Relaxed structures from a DFT study of Ti on Ga's site at the As core of the 90° Shockley partial in GaAs (F-43m)

They can include metastable forms and reference structures, such as a clean host or a free molecule. Learned potentials proposed many of the starting structures, and made any amorphous part.

The defect in the dipole's cell (As288Ga287Ti, net moment 1 μB), relaxed in r2SCAN:
576
Lattice="19.6274 -19.6999 0.0151 21.968 19.6999 -0.0305 0 0 16.0337" pbc="T T T"
Ga 22.729 -15.997 0.01
As 15.684 -13.531 0.014
As 22.627 -13.54 0.008
Ga 18.006 -12.71 0.012
As 10.983 -10.252 0.028
As 17.973 -10.249 0.009
Ga 20.293 -9.435 0.006
As 20.325 -6.976 0.006
As 27.201 -6.993 -0.001
Ga 22.641 -6.154 0.002
Ga 29.505 -6.204 0.018
Ga 8.596 -6.115 0.019
Ga 15.705 -6.138 0.001
As 8.503 -3.659 0.018
As 22.761 -3.694 0
As 29.561 -3.747 0.012
Ga 3.81 -2.866 0.014
Ga 18.191 -2.867 0
As 18.533 -0.423 0
Ga 1.107 0.415 0.02
As 21.139 2.871 -0.005
As 14.36 2.999 -0.01
Ga 23.468 3.709 -0.008
Ga 16.641 3.75 -0.001
As 30.605 6.101 0.036
As 16.711 6.185 0.005
As 23.582 6.163 -0.003
Ga 19.004 6.991 -0.002
Ga 25.911 6.977 0.002
Ga 32.948 6.957 0.017
As 12.134 9.408 -0.013
As 19.023 9.438 0.002
As 25.947 9.437 -0.001
Ga 14.429 10.203 0.026
Ga 21.32 10.265 -0.006
Ga 28.273 10.262 0.012
As 21.28 12.72 -0.011
As 28.247 12.726 -0.005
Ga 16.685 13.468 -0.01
Ga 23.583 13.544 -0.013
As 23.473 15.999 -0.023
Ga 18.852 16.792 -0.025
As 3.448 -0.416 0.077
Ga 7.909 0.396 0.058
Ga 30.551 3.611 0.081
As 14.403 12.643 0.068
Ga 31.872 -3.014 0.213
Ga 13.889 0.617 0.269
As 32.422 -0.622 0.722
Ga 11.645 0.607 1.302
As 34.726 -0.598 1.723
Ga 12.18 -6.048 1.944
As 12.242 -3.567 1.852
As 28.752 -0.5 1.947
Ga 24.321 0.426 1.932
As 10.972 2.929 1.895
Ga 8.706 7.008 1.945
As 16.989 -16.814 2.01
Ga 19.295 -15.984 2.014
As 19.175 -13.532 2.013
As 26.049 -13.508 1.988
Ga 14.481 -12.728 2.022
Ga 21.481 -12.716 2.01
As 14.477 -10.25 2.013
As 21.442 -10.261 2.008
As 28.308 -10.26 1.988
Ga 30.617 -9.511 2.001
Ga 9.817 -9.386 2.035
Ga 16.81 -9.426 2.016
Ga 23.743 -9.437 2.007
As 30.606 -7.083 2.008
As 16.844 -6.96 2.02
As 23.766 -6.985 2.005
As 9.829 -6.895 2.018
Ga 26.07 -6.182 2.001
Ga 19.18 -6.15 2.012
As 5.024 -3.669 2.026
As 19.306 -3.69 2.017
As 26.155 -3.727 1.997
Ga 28.456 -2.952 2.011
Ga 35.099 -3.022 2.005
Ga 21.642 -2.858 2.001
Ga 14.685 -2.808 1.979
As 21.968 -0.409 1.984
Ga 17.5 0.411 2.031
Ga 39.275 0.435 1.965
As 4.242 2.871 1.999
As 17.716 2.868 2.004
As 24.63 2.873 1.987
Ti 34.088 3.511 1.984
Ga 20.018 3.699 2.003
Ga 27 3.671 1.997
Ga 6.496 3.751 1.96
Ga 13.213 3.818 1.968
As 27.088 6.14 2.001
As 34.124 6.071 2.021
As 13.272 6.236 2.001
As 20.128 6.154 2.002
Ga 29.437 6.944 2.043
Ga 15.575 6.983 2.01
Ga 22.435 6.988 2.002
As 15.582 9.419 2.025
As 22.472 9.446 2.001
As 29.464 9.432 2.016
Ga 17.87 10.241 2.007
Ga 24.787 10.272 2.001
As 17.83 12.689 2.005
As 24.761 12.733 1.995
Ga 20.115 13.524 1.996
Ga 27.079 13.57 2.002
As 20.003 15.978 1.983
Ga 22.284 16.816 1.979
As 21.959 19.273 1.984
Ga 32.889 -6.301 2.114
Ga 7.346 -2.792 2.064
As 15.211 -0.399 2.06
Ga 4.649 0.422 2.065
As 31.623 2.716 2.136
As 32.851 -3.868 2.239
As 7.032 -0.339 2.203
Ga 30.979 0.363 2.45
As 11.756 -0.362 3.632
Ga 11.193 -2.75 3.913
As 38.075 -0.419 3.909
Ga 27.632 0.399 3.908
Ga 35.696 0.443 3.872
Ga 9.861 3.799 3.924
As 9.848 6.231 3.941
As 20.445 -16.823 4.018
Ga 22.737 -15.995 4.021
As 15.689 -13.533 4.02
As 22.622 -13.545 4.015
Ga 18.01 -12.712 4.017
Ga 24.913 -12.724 4.008
As 17.978 -10.255 4.015
As 24.867 -10.278 4.008
As 10.981 -10.248 4.036
Ga 27.162 -9.482 3.998
Ga 13.308 -9.383 4.009
Ga 20.296 -9.439 4.012
As 20.329 -6.982 4.011
As 27.157 -7.049 4.005
As 13.325 -6.895 3.985
Ga 29.466 -6.339 4.012
Ga 22.641 -6.155 4.008
Ga 15.683 -6.106 4.022
Ga 8.674 -5.999 4.029
As 29.455 -3.924 4.002
As 36.233 -3.763 4.026
As 22.757 -3.699 4.003
As 15.779 -3.641 4.03
As 8.7 -3.492 4.032
Ga 3.784 -2.877 4.018
Ga 25.07 -2.879 3.999
Ga 18.161 -2.848 4.018
As 3.444 -0.422 4.017
As 25.335 -0.425 3.975
Ga 1.128 0.422 3.994
Ga 14.054 0.395 4.047
Ga 20.87 0.421 4.023
As 28.123 2.826 4.033
As 14.286 2.868 3.956
As 21.152 2.872 4.003
As 35.449 2.899 4.009
As 7.577 2.996 3.989
Ga 16.58 3.683 4.001
Ga 23.482 3.704 3.996
Ga 37.789 3.709 3.995
As 16.682 6.138 4.011
As 23.595 6.165 4
Ga 12.138 7.015 4.003
Ga 18.98 6.961 4.005
Ga 25.925 6.989 4.002
Ga 32.947 6.963 4.012
As 12.13 9.442 4.009
As 19.011 9.414 4.006
As 25.97 9.458 4.001
Ga 14.439 10.194 4.037
Ga 21.308 10.251 4.005
Ga 28.302 10.302 4.011
As 21.271 12.707 3.999
As 28.307 12.786 4
Ga 16.687 13.485 4.016
Ga 23.572 13.533 3.996
As 23.455 15.987 3.986
Ga 18.847 16.824 3.977
As 18.523 -0.405 4.075
Ga 30.534 3.604 4.142
As 30.601 6.094 4.071
As 14.422 12.624 4.077
Ga 31.663 -3.046 4.244
Ga 8.071 0.607 4.289
As 31.14 -0.644 4.773
Ga 10.31 0.597 5.327
As 28.841 -0.628 5.765
As 34.77 -0.466 5.913
Ga 39.253 0.423 5.926
As 10.943 2.921 5.905
As 16.982 -16.82 6.028
Ga 19.29 -15.992 6.026
As 19.169 -13.538 6.024
As 26.047 -13.506 6.026
Ga 14.514 -12.696 6.022
Ga 21.476 -12.722 6.022
As 21.435 -10.267 6.02
As 28.31 -10.262 6.002
As 14.488 -10.23 6.009
Ga 30.611 -9.486 6.03
Ga 9.816 -9.385 6.038
Ga 16.82 -9.421 6.017
Ga 23.736 -9.445 6.011
As 30.604 -7.056 6.039
As 16.856 -6.962 6.011
As 23.755 -6.995 6.014
As 9.828 -6.896 6.032
Ga 19.189 -6.151 6.014
Ga 26.059 -6.207 6.011
Ga 12.176 -6.05 6.01
As 26.123 -3.76 6.012
As 5 -3.699 6.014
As 19.316 -3.696 6.01
As 12.229 -3.563 6.006
Ga 28.42 -3.033 5.987
Ga 21.65 -2.864 6.01
Ga 35.076 -2.935 6.01
Ga 7.306 -2.811 6.014
As 21.983 -0.417 6.019
Ga 24.299 0.437 6.001
As 4.237 2.876 6.014
As 17.695 2.865 6.011
As 24.611 2.883 6.011
Ga 13.233 3.711 5.969
Ga 20.011 3.688 6.004
Ga 26.962 3.701 6.01
Ga 34.243 3.706 6.048
Ga 6.502 3.754 6.019
As 20.123 6.147 6.009
As 13.258 6.161 5.99
As 27.077 6.161 6.015
As 34.156 6.167 6.02
Ga 8.712 6.999 5.963
Ga 15.555 6.957 6.017
Ga 22.433 6.977 6.004
Ga 29.423 6.971 6.047
As 15.575 9.4 6.038
As 22.469 9.435 6.006
As 29.458 9.45 6.023
Ga 17.868 10.222 6.01
Ga 24.784 10.258 6.005
As 17.838 12.669 6.008
As 24.751 12.717 5.999
Ga 20.115 13.531 6
Ga 27.067 13.547 5.997
As 20.003 15.991 5.985
Ga 22.287 16.826 5.988
As 21.976 19.286 5.964
Ga 32.899 -6.291 6.091
Ga 14.641 -2.78 6.057
As 6.751 -0.402 6.095
Ga 4.471 0.413 6.055
Ga 17.324 0.42 6.072
As 31.909 2.832 6.147
As 32.867 -3.856 6.171
As 14.931 -0.331 6.197
Ga 32.543 0.45 6.452
As 10.2 -0.388 7.636
Ga 10.815 -2.774 7.913
As 25.503 -0.422 7.94
Ga 27.894 0.418 7.899
Ga 35.926 0.396 7.873
Ga 9.876 3.768 7.925
As 20.441 -16.825 8.031
Ga 22.731 -15.996 8.029
As 15.684 -13.527 8.03
As 22.628 -13.539 8.025
Ga 18.007 -12.708 8.03
Ga 24.91 -12.681 8.017
As 10.981 -10.246 8.044
As 17.972 -10.248 8.026
As 24.881 -10.237 8.017
Ga 13.316 -9.412 8.018
Ga 20.293 -9.433 8.024
Ga 27.185 -9.44 8.006
As 20.326 -6.975 8.024
As 27.202 -6.992 8.016
As 13.356 -6.94 7.992
Ga 22.642 -6.153 8.02
Ga 29.505 -6.204 8.036
Ga 8.595 -6.113 8.037
Ga 15.705 -6.138 8.019
As 36.224 -3.791 7.998
As 8.503 -3.658 8.035
As 15.832 -3.682 8.013
As 22.763 -3.692 8.018
As 29.561 -3.746 8.029
Ga 3.81 -2.866 8.031
Ga 18.19 -2.867 8.018
Ga 25.082 -2.864 8.011
As 18.532 -0.423 8.018
As 38.222 -0.433 7.96
Ga 1.107 0.415 8.037
Ga 20.851 0.422 8.002
As 35.447 2.832 8.025
As 7.633 2.877 7.998
As 21.138 2.871 8.014
As 28.183 2.858 7.983
As 14.36 2.999 8.007
Ga 23.466 3.709 8.013
Ga 37.761 3.716 8.006
Ga 16.641 3.75 8.016
As 30.602 6.108 8.049
As 9.843 6.202 7.962
As 16.711 6.186 8.022
As 23.582 6.164 8.015
Ga 12.14 6.977 7.992
Ga 19.004 6.992 8.014
Ga 25.911 6.978 8.02
Ga 32.938 6.966 8.024
As 12.134 9.408 8.003
As 19.023 9.438 8.018
As 25.947 9.439 8.016
Ga 14.43 10.203 8.042
Ga 21.32 10.266 8.01
Ga 28.273 10.262 8.028
As 21.28 12.721 8.005
As 28.247 12.726 8.011
Ga 16.686 13.466 8.004
Ga 23.583 13.544 8.004
As 23.472 15.999 7.993
Ga 18.846 16.802 7.993
As 3.448 -0.416 8.094
Ga 7.91 0.396 8.074
Ga 30.586 3.622 8.099
As 14.404 12.643 8.084
Ga 31.87 -3.016 8.23
Ga 13.888 0.617 8.286
As 32.426 -0.625 8.734
Ga 11.644 0.607 9.319
As 34.721 -0.615 9.749
As 12.241 -3.567 9.869
Ga 24.324 0.427 9.949
As 10.972 2.929 9.911
As 16.985 -16.815 10.028
Ga 19.291 -15.984 10.032
As 19.174 -13.532 10.03
As 26.049 -13.508 10.005
Ga 14.475 -12.742 10.036
Ga 21.481 -12.715 10.027
As 14.468 -10.26 10.029
As 21.442 -10.26 10.025
As 28.308 -10.26 10.005
Ga 30.617 -9.512 10.018
Ga 16.804 -9.432 10.033
Ga 23.744 -9.434 10.024
As 30.606 -7.084 10.024
As 16.842 -6.964 10.037
As 23.77 -6.982 10.022
As 9.829 -6.894 10.036
Ga 19.179 -6.152 10.029
Ga 26.075 -6.176 10.018
Ga 12.179 -6.048 9.962
As 5.025 -3.67 10.043
As 19.306 -3.691 10.034
As 26.166 -3.718 10.015
Ga 35.103 -3.034 10.02
Ga 21.642 -2.858 10.019
Ga 28.469 -2.933 10.029
Ga 14.684 -2.808 9.996
As 28.789 -0.475 9.965
As 21.97 -0.409 10.001
Ga 17.499 0.411 10.048
Ga 39.27 0.432 9.984
As 4.246 2.87 10.016
As 17.715 2.869 10.021
As 24.635 2.874 10.004
Ga 34.153 3.579 10.024
Ga 20.015 3.7 10.02
Ga 27.007 3.672 10.015
Ga 6.499 3.752 9.977
Ga 13.213 3.818 9.985
As 27.089 6.141 10.018
As 34.102 6.079 10.018
As 13.272 6.236 10.018
As 20.128 6.155 10.019
Ga 8.707 7.008 9.962
Ga 15.575 6.983 10.026
Ga 22.435 6.989 10.019
As 15.582 9.419 10.042
As 22.472 9.446 10.017
As 29.464 9.434 10.033
Ga 17.87 10.241 10.023
Ga 24.786 10.273 10.018
As 17.831 12.688 10.02
As 24.761 12.733 10.012
Ga 20.115 13.524 10.011
Ga 27.08 13.57 10.018
As 20.002 15.978 9.997
Ga 22.283 16.817 9.995
As 21.956 19.273 10
Ga 9.817 -9.385 10.052
Ga 32.89 -6.303 10.131
Ga 7.346 -2.792 10.082
As 15.21 -0.399 10.077
Ga 4.651 0.422 10.081
Ga 29.437 6.947 10.06
As 7.034 -0.339 10.219
As 31.706 2.774 10.154
As 32.852 -3.871 10.255
Ga 31.033 0.398 10.468
As 11.756 -0.362 11.649
Ga 11.193 -2.75 11.931
As 38.074 -0.43 11.928
Ga 27.644 0.406 11.919
Ga 35.69 0.413 11.888
Ga 9.861 3.798 11.941
As 20.449 -16.824 12.03
Ga 22.74 -15.995 12.036
As 15.679 -13.542 12.034
As 22.623 -13.545 12.031
Ga 18.004 -12.718 12.033
Ga 24.914 -12.723 12.024
As 10.983 -10.26 12.048
As 17.974 -10.259 12.031
As 24.868 -10.277 12.025
Ga 27.162 -9.481 12.014
Ga 13.307 -9.385 12.025
Ga 20.293 -9.441 12.029
As 20.329 -6.984 12.028
As 27.159 -7.047 12.022
As 13.325 -6.897 12.002
Ga 29.468 -6.337 12.028
Ga 22.642 -6.155 12.024
Ga 15.682 -6.108 12.039
Ga 8.674 -6 12.047
As 29.46 -3.921 12.017
As 36.235 -3.77 12.043
As 22.76 -3.699 12.02
As 15.778 -3.642 12.047
As 8.7 -3.493 12.049
Ga 3.785 -2.878 12.035
Ga 25.074 -2.876 12.015
Ga 18.16 -2.848 12.034
As 3.445 -0.423 12.032
As 25.346 -0.423 11.989
Ga 1.13 0.42 12.008
Ga 20.869 0.421 12.038
As 28.148 2.83 12.04
As 14.286 2.869 11.973
As 21.151 2.873 12.019
As 35.418 2.856 12.003
As 7.578 2.996 12.006
Ga 16.579 3.683 12.019
Ga 23.48 3.705 12.01
Ga 37.758 3.701 11.994
As 16.681 6.138 12.028
As 9.849 6.23 11.958
As 23.596 6.166 12.017
Ga 32.943 6.946 12.034
Ga 12.138 7.014 12.019
Ga 18.98 6.962 12.022
Ga 25.927 6.99 12.019
As 12.13 9.441 12.026
As 19.01 9.415 12.023
As 25.97 9.459 12.018
Ga 21.308 10.25 12.021
Ga 28.302 10.302 12.029
As 21.271 12.706 12.014
As 28.307 12.786 12.017
Ga 16.687 13.48 12.033
Ga 23.572 13.532 12.012
As 23.455 15.986 12.001
Ga 18.849 16.818 11.994
As 18.522 -0.406 12.092
Ga 14.054 0.395 12.064
As 30.598 6.1 12.092
Ga 14.439 10.192 12.054
As 14.422 12.622 12.094
Ga 30.571 3.614 12.152
Ga 31.668 -3.044 12.26
Ga 8.072 0.607 12.306
As 31.152 -0.639 12.787
Ga 10.31 0.597 13.344
As 28.848 -0.625 13.778
As 34.765 -0.49 13.927
Ga 39.258 0.417 13.939
As 10.943 2.92 13.923
As 16.981 -16.825 14.021
Ga 19.289 -15.994 14.032
As 19.167 -13.54 14.039
As 26.047 -13.506 14.042
Ga 14.513 -12.701 14.04
Ga 21.475 -12.723 14.037
As 21.434 -10.267 14.035
As 28.31 -10.263 14.018
As 14.488 -10.233 14.026
Ga 30.61 -9.488 14.046
Ga 16.819 -9.423 14.034
Ga 23.736 -9.445 14.027
As 16.856 -6.964 14.028
As 23.756 -6.995 14.03
As 9.829 -6.902 14.049
Ga 19.189 -6.152 14.03
Ga 26.06 -6.206 14.028
Ga 12.176 -6.051 14.026
As 26.126 -3.759 14.027
As 4.999 -3.7 14.031
As 19.316 -3.697 14.025
As 12.229 -3.565 14.023
Ga 28.425 -3.03 14.003
Ga 35.075 -2.95 14.028
Ga 21.65 -2.865 14.025
Ga 7.306 -2.811 14.031
As 21.984 -0.418 14.033
Ga 24.3 0.437 14.011
As 4.238 2.875 14.03
As 17.695 2.865 14.028
As 24.611 2.883 14.022
Ga 13.233 3.711 13.987
Ga 20.011 3.688 14.02
Ga 26.963 3.7 14.01
Ga 6.502 3.753 14.035
As 20.123 6.147 14.025
As 13.258 6.16 14.007
As 27.078 6.16 14.031
As 34.16 6.153 14.037
Ga 8.711 6.998 13.98
Ga 15.555 6.957 14.034
Ga 22.433 6.977 14.021
As 22.469 9.435 14.023
As 29.458 9.45 14.042
Ga 17.867 10.221 14.028
Ga 24.783 10.258 14.022
As 17.837 12.668 14.026
As 24.751 12.716 14.016
Ga 20.116 13.527 14.016
Ga 27.067 13.547 14.015
As 20.006 15.984 14.001
Ga 22.289 16.824 14.004
As 21.98 19.284 13.978
Ga 9.819 -9.394 14.051
As 30.602 -7.058 14.055
Ga 32.897 -6.295 14.109
Ga 14.641 -2.78 14.074
As 6.751 -0.402 14.111
Ga 4.471 0.412 14.071
Ga 17.324 0.419 14.088
Ga 34.254 3.687 14.05
Ga 29.425 6.972 14.07
As 15.574 9.4 14.055
As 32.864 -3.862 14.189
As 14.931 -0.331 14.214
As 31.911 2.833 14.17
Ga 32.545 0.449 14.475
As 10.2 -0.389 15.654
Ga 10.815 -2.775 15.93
Ga 27.886 0.411 15.91
Ga 35.95 0.382 15.859
Ga 9.875 3.768 15.942
As 20.437 -16.825 16.042
Ga 24.909 -12.681 16.034
As 24.88 -10.238 16.033
Ga 13.318 -9.415 16.035
Ga 27.184 -9.441 16.022
As 13.356 -6.942 16.009
As 36.224 -3.789 16.02
As 15.832 -3.683 16.029
Ga 25.079 -2.866 16.025
As 25.496 -0.424 15.953
As 38.238 -0.446 15.975
Ga 20.852 0.422 16.017
As 35.485 2.804 16.016
As 7.632 2.877 16.016
As 28.16 2.852 15.99
Ga 37.789 3.711 16.005
As 9.843 6.202 15.978
Ga 12.14 6.977 16.009
